Within r2SCAN+rVV10 with HSE06 band edges, P42/mnm TiO2(100) on C2/c ZnSiO3(110), fit 2 is found to have a valence offset (film less substrate) of 0.690 eV and a conduction offset (film less substrate) of -1.49 eV.
Within r2SCAN+rVV10 with HSE06 band edges, a cubic indium phosphide (110)/cubic beryllium selenide (110) junction is found to have a valence offset (film less substrate) of 0.794 eV and a conduction offset (film less substrate) of -1.16 eV.